DFT results

* h-BN in P63/mmc, Al on B's site next to Al on B's site, at the measured lattice, charge +1, spin 1/2, about C2 symmetry, nucleus: N with 1 B at 1.41 Å and 2 Al at 1.80 Å, with the most spin: r²SCAN on HSE06 geometries CQ(¹⁴N) 3.84 MHz, atomic spin population (Voronoi partitioning) 0.636 electrons
* wurtzite AlN in P63mc, Zr on Al's site next to interstitial N, charge +1, spin 1/2, about C1 symmetry, nucleus: N with 4 Al at 1.86 to 1.91 Å, 2.79 Å from the atom with the most spin: r²SCAN on HSE06 geometries CQ(¹⁴N) -0.41 MHz, atomic spin population (Voronoi partitioning) 0.035 electrons
* hexagonal gallium mononitride, substitutional Be impurity at the Ga site, charge 0, spin 1/2, about C3v symmetry, nucleus: N with 3 Ga at 1.94 Å, with the most spin: r²SCAN on HSE06 geometries CQ(¹⁴N) 3.94 MHz, atomic spin population (Voronoi partitioning) 0.733 electrons